- Pt-In compound Pt₂In₃ in P3̄m1, No. 164: r2SCAN meta-GGA rigidity modulus 32 GPa, modulus of elasticity in tension 89 GPa
- Ba₄Sr₁₂LaSbS₁₆ in P1̄, No. 2: r2SCAN+rVV10 rigidity modulus 32 GPa, modulus of elasticity in tension 80 GPa
- CdI2-type IrTe₂: r2SCAN meta-GGA rigidity modulus 22 GPa, modulus of elasticity in tension 57 GPa
- CdIn₂Se₄ (cadmium indium selenide) in P4₁22, No. 91: r2SCAN+rVV10 rigidity modulus 18 GPa, modulus of elasticity in tension 50 GPa
- Ti-Al compound Ti₃Al₇ in C2/m, No. 12: r2SCAN meta-GGA rigidity modulus 84 GPa, modulus of elasticity in tension 203 GPa
- TlBiGe2O6 in P-1: r2SCAN meta-GGA rigidity modulus 18 GPa, modulus of elasticity in tension 46 GPa
- Ta3Nb2C5 in I4/mmm: r2SCAN meta-GGA rigidity modulus 225 GPa, modulus of elasticity in tension 551 GPa
- MgHf(BO3)2 in R-3: r2SCAN+rVV10 rigidity modulus 89 GPa, modulus of elasticity in tension 224 GPa
- ZrTiGeSi3 in Pmma: r2SCAN meta-GGA rigidity modulus 98 GPa, modulus of elasticity in tension 235 GPa
- Ti-Mo-Ru compound Ti₂Mo₂Ru in I4/mmm, No. 139: r2SCAN meta-GGA rigidity modulus 108 GPa, modulus of elasticity in tension 278 GPa
- Sc₂ZrTi₂N₅ (scandium zirconium titanium nitride) in R3̄m, No. 166: DFT (PBEsol) rigidity modulus 183 GPa, modulus of elasticity in tension 444 GPa
- TcSi₂₂O₄₄(PO₄) in C2, No. 5: r2SCAN meta-GGA rigidity modulus 43 GPa, modulus of elasticity in tension 94 GPa